* La3HfSb5 [P63/mcm, hexagonal], at the r2SCAN equilibrium geometry: LAK (remark: without dispersion, so weakly bound layers or chains may lie too far apart) ballistic conductance per area (across the (0001) plane) 0.276 ×10¹⁵ S/m², ballistic conductance per area (across the (10-10) plane) 0.112 ×10¹⁵ S/m², ballistic conductance per area (across the (11-20) plane) 0.114 ×10¹⁵ S/m², ballistic conductance per area (across the (10-11) plane) 0.244 ×10¹⁵ S/m²